DFT results

Formula & System & Theory & Distance from the sheet's mid-plane [Å] & Electrons lost by Ca according to Bader charge analysis [e] & Hirshfeld spin population of Ca, N↑ − N↓ [μ_B] & net spin magnetization [μ_B] & Shortest Ca–Mo distance d_min [Å] & Deformation energy of the sheet [eV] \\
\hline
lone calcium adatom on suspended monolayer 1H-MoSe2 with one Mo vacancy and its entire first Se coordination shell of six atoms also vacant & TS for passing through the sheet & r2SCAN+rVV10 & 0.00 & 1.43 & 0.23 & 4 & 3.25 & 0.50 \\